chalcopyrite CuBSe$_2$, temperature: 300 / PBEsol / rise in the lattice thermal conductivity in PBEsol at 300 K with one isotope of each element: 4.3 %